DD-PBE0 on HSE06 geometries predicts that a pair made of the O self-interstitial and a Sn substitutional on Ga (O_i–Sn_Ga) in InGaZnO4 (No. 10) (Ga and Zn ordered in rows, charge 0, spin 1/2, about C1 symmetry, nucleus: Zn with 5 O at 1.94 to 2.14 Å, 2.14 Å from the atom with the most spin, mean of 2 alike) (remark: this charge is never the stable one; the sign means little, as η is near 1) has a quadrupole coupling eQVzz/h of ⁶⁷Zn of -18.1 MHz.
r2SCAN on HSE06 geometries predicts that Ga on Zn's site next to a vacancy of Zn in wurtzite ZnO (P63mc) (charge 0, spin 1/2, about C1 symmetry, nucleus: Zn with 4 O at 1.97 to 1.98 Å, 3.55 Å from the atom with the most spin) has a quadrupole coupling eQVzz/h of ⁶⁷Zn of -0.59 MHz and a net spin on the atom (in its Voronoi cell) of 0.001 electrons.
DD-PBE0 on HSE06 geometries gives a pair made of an interstitial Fe atom and substitutional Zn (Fe_i–Zn_Si) in Si (charge 0, spin 2, about Cs symmetry, nucleus: Zn with 4 Si at 2.29 to 2.48 Å and 1 Fe at 2.41 Å, part of the defect, 2.41 Å from the atom with the most spin) a quadrupole coupling eQVzz/h of ⁶⁷Zn of -31.9 MHz and a net spin on the atom (in its Voronoi cell) of 0.102 electrons.
PBEsol on HSE06 geometries predicts that a Zn substitutional on Si (Zn_Si) in sinoite (Si2N2O) (charge -1, spin 1/2, about C1 symmetry, nucleus: Zn with 1 O at 1.85 Å and 3 N at 1.91 to 2.03 Å, part of the defect, 2.03 Å from the atom with the most spin) has a quadrupole coupling eQVzz/h of ⁶⁷Zn of 23.4 MHz and a net spin on the atom (in its Voronoi cell) of 0.048 electrons.